Computed values

Crystal & Space group & Case & Method & Remark & Result & measured \\
\hline
orthorhombic Mn₃Mo & Immm, No. 71 & -0.8% biaxial strain in the (001) plane & DFT-PBEsol & - & a 3.030 Å; b lattice parameter 3.946 Å; c-axis length 7.919 Å; density ρ 9.146 g/cm³; average nearest-neighbor distance 2.485 Å; shortest Mo–neighbor distance in the first coordination shell 2.488 Å & - \\
orthorhombic AgCl₄K₃ & Cmmm, No. 65 & - & DFT (r2SCAN) & without LO-TO splitting & highest Γ-point phonon frequency 197 1/cm & - \\
orthorhombic lithium metasilicate & Cmc2₁, No. 36 & - & WC & doubtful: it includes the strain energy of another functional's geometry & E_f -2.5 eV/atom & formation enthalpy = -1648.1 kJ/mol (298 K) \\
tetragonal Ru₂VZn & P4/mmm, No. 123 & -1.5% uniaxial strain along [110] & DFT (r2SCAN) & - & cell volume per atom 13 A^3/atom & - \\
rhombohedral ordered Cd₀.₅Hg₀.₅S & R3m, No. 160 & at 3 GPa & PET-OMat-S (machine-learned potential) & - & lowest zone-center optical phonon frequency (negative if imaginary) 21.86 1/cm & - \\
CrHfAs2 & P-3m1 & +1% biaxial strain in the (0001) plane & PBEsol+DMFT & - & long-time d-shell moment in the paramagnet (maximum over sites) 3.284 μB; largest instantaneous d-shell magnetic moment 3.538 μB & - \\
cubic GeO₈SnZn₄ & F4̄3m, No. 216 & - & rigid-ion Morse (force field) & - & B0 160 GPa & - \\
rhombohedral F₆IrZn & R3̄, No. 148 & - & DFT (r2SCAN) & - & E_f -2.0 eV/atom & - \\
rhombohedral Cd₆Te₇Zn & R3m, No. 160 & - & DFT-PBEsol & - & B0 42 GPa & - \\
GaAlP2 & R-3m & +1% biaxial strain in the (0001) plane & GFN1-xTB (tight binding) & - & cell volume per atom 23 A^3/atom & - \\
tetragonal MgPRb & P4/nmm, No. 129 & - & DFT-PBEsol & - & harmonic mean of the directional hole effective masses 0.704 mₑ; shear modulus (VRH average) 19.61 GPa; Young's modulus (Voigt–Reuss–Hill average) 47.74 GPa; c11 73.03 GPa; c12 9.08 GPa & - \\
tetragonal AgAl₆Sr & P4/mmm, No. 123 & - & PET-OMat-S (machine-learned potential) & - & cell volume per atom 21 A^3/atom & - \\